HSE06 + Boltzmann transport with a constant mean free path run on La3Ni4Si4 [Immm, no. 71], r2SCAN-optimized geometry with lattice parameters a < b < c (remark: not checked against measurements) finished: three-axis-averaged transverse orbital Δρ/ρ(0) at Bℓ = 100 T nm (ℓ the mean free path) = 2.5 %, three-axis-averaged transverse orbital Δρ/ρ(0) at Bℓ = 1000 T nm (ℓ the mean free path) = 63 %, orbital Δρ∥/ρ0 averaged over three axes at Bℓ = 100 T·nm = 0.90 %, orbital Δρ∥/ρ0 averaged over three axes at Bℓ = 1000 T·nm = 15 %
r2SCAN + Boltzmann transport with a constant mean free path run on CrB-type nickel monoboride, r2SCAN-relaxed structure, a < c < b (remark: not checked against measurements) finished: three-axis-averaged transverse orbital Δρ/ρ(0) at Bℓ = 100 T nm (ℓ the mean free path) = 0.69 %, three-axis-averaged transverse orbital Δρ/ρ(0) at Bℓ = 1000 T nm (ℓ the mean free path) = 20 %, orbital Δρ∥/ρ0 averaged over three axes at Bℓ = 100 T·nm = 0.63 %, orbital Δρ∥/ρ0 averaged over three axes at Bℓ = 1000 T·nm = 13 %
r2SCAN + SOC + Boltzmann transport with a constant mean free path run on Pt3Ge2 [Cmcm, no. 63], r2SCAN-relaxed structure, a < c < b (remark: not checked against measurements) finished: three-axis-averaged transverse orbital Δρ/ρ(0) at Bℓ = 100 T nm (ℓ the mean free path) = 1.5 %, three-axis-averaged transverse orbital Δρ/ρ(0) at Bℓ = 1000 T nm (ℓ the mean free path) = 45 %, orbital Δρ∥/ρ0 averaged over three axes at Bℓ = 100 T·nm = 0.83 %, orbital Δρ∥/ρ0 averaged over three axes at Bℓ = 1000 T·nm = 21 %
r2SCAN + Boltzmann transport with a constant mean free path run on W2B [I4/mcm], r2SCAN structure (remark: not checked against measurements; the lattice has imaginary phonons at 295 K in one or more functionals) finished: three-axis-averaged transverse orbital Δρ/ρ(0) at Bℓ = 100 T nm (ℓ the mean free path) = 1.9 %, three-axis-averaged transverse orbital Δρ/ρ(0) at Bℓ = 1000 T nm (ℓ the mean free path) = 39 %, orbital Δρ∥/ρ0 averaged over three axes at Bℓ = 100 T·nm = 0.68 %, orbital Δρ∥/ρ0 averaged over three axes at Bℓ = 1000 T·nm = 13 %
LAK + Boltzmann transport with a constant mean free path run on rutile-type iridium oxide, r2SCAN-optimized geometry (remark: not checked against measurements) finished: three-axis-averaged transverse orbital Δρ/ρ(0) at Bℓ = 100 T nm (ℓ the mean free path) = 0.23 %, three-axis-averaged transverse orbital Δρ/ρ(0) at Bℓ = 1000 T nm (ℓ the mean free path) = 11 %, orbital Δρ∥/ρ0 averaged over three axes at Bℓ = 100 T·nm = 0.10 %, orbital Δρ∥/ρ0 averaged over three axes at Bℓ = 1000 T·nm = 6.0 %
LAK + Boltzmann transport with a constant mean free path run on Zr2Ni7 [C2/m, no. 12], r2SCAN-relaxed structure, a < c < b (remark: not checked against measurements) finished: three-axis-averaged transverse orbital Δρ/ρ(0) at Bℓ = 100 T nm (ℓ the mean free path) = 2.7 %, three-axis-averaged transverse orbital Δρ/ρ(0) at Bℓ = 1000 T nm (ℓ the mean free path) = 61 %, orbital Δρ∥/ρ0 averaged over three axes at Bℓ = 100 T·nm = 1.2 %, orbital Δρ∥/ρ0 averaged over three axes at Bℓ = 1000 T·nm = 23 %
LAK + Boltzmann transport with a constant mean free path run on Zr3O [P6322], r2SCAN structure (remark: not checked against measurements) finished: three-axis-averaged transverse orbital Δρ/ρ(0) at Bℓ = 100 T nm (ℓ the mean free path) = 0.97 %, three-axis-averaged transverse orbital Δρ/ρ(0) at Bℓ = 1000 T nm (ℓ the mean free path) = 24 %, orbital Δρ∥/ρ0 averaged over three axes at Bℓ = 100 T·nm = 0.50 %, orbital Δρ∥/ρ0 averaged over three axes at Bℓ = 1000 T·nm = 9.9 %
r2SCAN + SOC + Boltzmann transport with a constant mean free path run on BaNi2Si2 [Cmcm, no. 63], r2SCAN-relaxed structure, b < a < c (remark: not checked against measurements) finished: three-axis-averaged transverse orbital Δρ/ρ(0) at Bℓ = 100 T nm (ℓ the mean free path) = 1.0 %, three-axis-averaged transverse orbital Δρ/ρ(0) at Bℓ = 1000 T nm (ℓ the mean free path) = 17 %, orbital Δρ∥/ρ0 averaged over three axes at Bℓ = 100 T·nm = 0.34 %, orbital Δρ∥/ρ0 averaged over three axes at Bℓ = 1000 T·nm = 5.2 %
PBEsol + Boltzmann transport with a constant mean free path run on MnP-type iridium monosilicide, r2SCAN-relaxed structure, b < a < c (remark: not checked against measurements; the lattice has imaginary phonons at 295 K in one or more functionals) finished: three-axis-averaged transverse orbital Δρ/ρ(0) at Bℓ = 100 T nm (ℓ the mean free path) = 1.2 %, three-axis-averaged transverse orbital Δρ/ρ(0) at Bℓ = 1000 T nm (ℓ the mean free path) = 31 %, orbital Δρ∥/ρ0 averaged over three axes at Bℓ = 100 T·nm = 0.42 %, orbital Δρ∥/ρ0 averaged over three axes at Bℓ = 1000 T·nm = 10 %
PBEsol + Boltzmann transport with a constant mean free path run on Lu3Os [Pnma, no. 62], r²SCAN meta-GGA geometry, axes labelled b, a, c from longest to shortest (remark: not checked against measurements) finished: three-axis-averaged transverse orbital Δρ/ρ(0) at Bℓ = 100 T nm (ℓ the mean free path) = 3.3 %, three-axis-averaged transverse orbital Δρ/ρ(0) at Bℓ = 1000 T nm (ℓ the mean free path) = 86 %, orbital Δρ∥/ρ0 averaged over three axes at Bℓ = 100 T·nm = 1.9 %, orbital Δρ∥/ρ0 averaged over three axes at Bℓ = 1000 T·nm = 43 %
HSE06 + Boltzmann transport with a constant mean free path run on La3TiBi5 [P63/mcm, no. 193], r2SCAN-optimized geometry (remark: not checked against measurements; without dispersion, so weakly bound layers or chains may lie too far apart) finished: three-axis-averaged transverse orbital Δρ/ρ(0) at Bℓ = 100 T nm (ℓ the mean free path) = 3.6 %, three-axis-averaged transverse orbital Δρ/ρ(0) at Bℓ = 1000 T nm (ℓ the mean free path) = 66 %, orbital Δρ∥/ρ0 averaged over three axes at Bℓ = 100 T·nm = 2.4 %, orbital Δρ∥/ρ0 averaged over three axes at Bℓ = 1000 T·nm = 36 %
r2SCAN + Boltzmann transport with a constant mean free path run on LaCu2Si2 [I4/mmm, no. 139], r2SCAN-optimized geometry (remark: not checked against measurements) finished: three-axis-averaged transverse orbital Δρ/ρ(0) at Bℓ = 100 T nm (ℓ the mean free path) = 0.77 %, three-axis-averaged transverse orbital Δρ/ρ(0) at Bℓ = 1000 T nm (ℓ the mean free path) = 25 %, orbital Δρ∥/ρ0 averaged over three axes at Bℓ = 100 T·nm = 0.54 %, orbital Δρ∥/ρ0 averaged over three axes at Bℓ = 1000 T·nm = 20 %
HSE06 + Boltzmann transport with a constant mean free path run on Rh3P2 [P-4m2, no. 115], r2SCAN-optimized geometry (remark: not checked against measurements; the lattice has imaginary phonons at 295 K in one or more functionals) finished: three-axis-averaged transverse orbital Δρ/ρ(0) at Bℓ = 100 T nm (ℓ the mean free path) = 0.49 %, three-axis-averaged transverse orbital Δρ/ρ(0) at Bℓ = 1000 T nm (ℓ the mean free path) = 19 %, orbital Δρ∥/ρ0 averaged over three axes at Bℓ = 100 T·nm = 0.24 %, orbital Δρ∥/ρ0 averaged over three axes at Bℓ = 1000 T·nm = 9.7 %
HSE06 + Boltzmann transport with a constant mean free path run on CsCl-type LuMg, r2SCAN-optimized geometry (remark: not checked against measurements) finished: three-axis-averaged transverse orbital Δρ/ρ(0) at Bℓ = 100 T nm (ℓ the mean free path) = 1.1 %, three-axis-averaged transverse orbital Δρ/ρ(0) at Bℓ = 1000 T nm (ℓ the mean free path) = 26 %, orbital Δρ∥/ρ0 averaged over three axes at Bℓ = 100 T·nm = 0.56 %, orbital Δρ∥/ρ0 averaged over three axes at Bℓ = 1000 T·nm = 5.8 %
r2SCAN + Boltzmann transport with a constant mean free path run on PdBi [P21/c, no. 14], r2SCAN-relaxed structure, a < c < b (remark: not checked against measurements) finished: three-axis-averaged transverse orbital Δρ/ρ(0) at Bℓ = 100 T nm (ℓ the mean free path) = 3.6 %, three-axis-averaged transverse orbital Δρ/ρ(0) at Bℓ = 1000 T nm (ℓ the mean free path) = 63 %, orbital Δρ∥/ρ0 averaged over three axes at Bℓ = 100 T·nm = 2.0 %, orbital Δρ∥/ρ0 averaged over three axes at Bℓ = 1000 T·nm = 32 %
PBEsol + Boltzmann transport with a constant mean free path run on HfPtAl [P-62m], r2SCAN structure (remark: not checked against measurements) finished: three-axis-averaged transverse orbital Δρ/ρ(0) at Bℓ = 100 T nm (ℓ the mean free path) = 0.97 %, three-axis-averaged transverse orbital Δρ/ρ(0) at Bℓ = 1000 T nm (ℓ the mean free path) = 30 %, orbital Δρ∥/ρ0 averaged over three axes at Bℓ = 100 T·nm = 0.45 %, orbital Δρ∥/ρ0 averaged over three axes at Bℓ = 1000 T·nm = 12 %
r2SCAN + Boltzmann transport with a constant mean free path run on 1T-iridium ditelluride, r2SCAN-optimized geometry (remark: not checked against measurements; without dispersion, so weakly bound layers or chains may lie too far apart) finished: three-axis-averaged transverse orbital Δρ/ρ(0) at Bℓ = 100 T nm (ℓ the mean free path) = 0.71 %, three-axis-averaged transverse orbital Δρ/ρ(0) at Bℓ = 1000 T nm (ℓ the mean free path) = 24 %, orbital Δρ∥/ρ0 averaged over three axes at Bℓ = 100 T·nm = 0.61 %, orbital Δρ∥/ρ0 averaged over three axes at Bℓ = 1000 T·nm = 27 %
r2SCAN + SOC + Boltzmann transport with a constant mean free path run on Ta3Al2C [P4132, no. 213], r2SCAN-optimized geometry (remark: not checked against measurements) finished: three-axis-averaged transverse orbital Δρ/ρ(0) at Bℓ = 100 T nm (ℓ the mean free path) = 4.8 %, three-axis-averaged transverse orbital Δρ/ρ(0) at Bℓ = 1000 T nm (ℓ the mean free path) = 150 %, orbital Δρ∥/ρ0 averaged over three axes at Bℓ = 100 T·nm = 1.7 %, orbital Δρ∥/ρ0 averaged over three axes at Bℓ = 1000 T·nm = 21 %
PBEsol + Boltzmann transport with a constant mean free path run on Rh2As [Fm-3m], r2SCAN structure (remark: not checked against measurements) finished: three-axis-averaged transverse orbital Δρ/ρ(0) at Bℓ = 100 T nm (ℓ the mean free path) = 0.29 %, three-axis-averaged transverse orbital Δρ/ρ(0) at Bℓ = 1000 T nm (ℓ the mean free path) = 14 %, orbital Δρ∥/ρ0 averaged over three axes at Bℓ = 100 T·nm = 0.077 %, orbital Δρ∥/ρ0 averaged over three axes at Bℓ = 1000 T·nm = 2.0 %
LAK + Boltzmann transport with a constant mean free path run on CaZn5 [P6/mmm, no. 191], r2SCAN-optimized geometry (remark: not checked against measurements) finished: three-axis-averaged transverse orbital Δρ/ρ(0) at Bℓ = 100 T nm (ℓ the mean free path) = 2.6 %, three-axis-averaged transverse orbital Δρ/ρ(0) at Bℓ = 1000 T nm (ℓ the mean free path) = 57 %, orbital Δρ∥/ρ0 averaged over three axes at Bℓ = 100 T·nm = 1.2 %, orbital Δρ∥/ρ0 averaged over three axes at Bℓ = 1000 T·nm = 18 %
r2SCAN + Boltzmann transport with a constant mean free path run on Na2CdPb [F-43m, no. 216], r2SCAN-optimized geometry (remark: not checked against measurements) finished: three-axis-averaged transverse orbital Δρ/ρ(0) at Bℓ = 100 T nm (ℓ the mean free path) = 4.3 %, three-axis-averaged transverse orbital Δρ/ρ(0) at Bℓ = 1000 T nm (ℓ the mean free path) = 160 %, orbital Δρ∥/ρ0 averaged over three axes at Bℓ = 100 T·nm = 4.2 %, orbital Δρ∥/ρ0 averaged over three axes at Bℓ = 1000 T·nm = 99 %
LAK + Boltzmann transport with a constant mean free path run on ScRuGe [P-62m], r2SCAN structure (remark: not checked against measurements) finished: three-axis-averaged transverse orbital Δρ/ρ(0) at Bℓ = 100 T nm (ℓ the mean free path) = 0.91 %, three-axis-averaged transverse orbital Δρ/ρ(0) at Bℓ = 1000 T nm (ℓ the mean free path) = 38 %, orbital Δρ∥/ρ0 averaged over three axes at Bℓ = 100 T·nm = 0.51 %, orbital Δρ∥/ρ0 averaged over three axes at Bℓ = 1000 T·nm = 17 %
HSE06 + Boltzmann transport with a constant mean free path run on hexagonal WC [P-6m2], r2SCAN structure (remark: not checked against measurements) finished: three-axis-averaged transverse orbital Δρ/ρ(0) at Bℓ = 100 T nm (ℓ the mean free path) = 0.68 %, three-axis-averaged transverse orbital Δρ/ρ(0) at Bℓ = 1000 T nm (ℓ the mean free path) = 41 %, orbital Δρ∥/ρ0 averaged over three axes at Bℓ = 100 T·nm = 0.030 %, orbital Δρ∥/ρ0 averaged over three axes at Bℓ = 1000 T·nm = 0.75 %
LAK + Boltzmann transport with a constant mean free path run on HfPtSi [Pnma, no. 62], r2SCAN-relaxed structure, b < a < c (remark: not checked against measurements; its Fermi surface is small, so slight doping could change this greatly) finished: three-axis-averaged transverse orbital Δρ/ρ(0) at Bℓ = 100 T nm (ℓ the mean free path) = 5.9 %, three-axis-averaged transverse orbital Δρ/ρ(0) at Bℓ = 1000 T nm (ℓ the mean free path) = 180 %, orbital Δρ∥/ρ0 averaged over three axes at Bℓ = 100 T·nm = 1.4 %, orbital Δρ∥/ρ0 averaged over three axes at Bℓ = 1000 T·nm = 17 %